First-principles data

r²SCAN gives ThOs2 (space group Fd-3m) a bulk modulus K of 224 GPa.
r²SCAN gives SiPF7 (space group #198) a bulk modulus K of 6 GPa.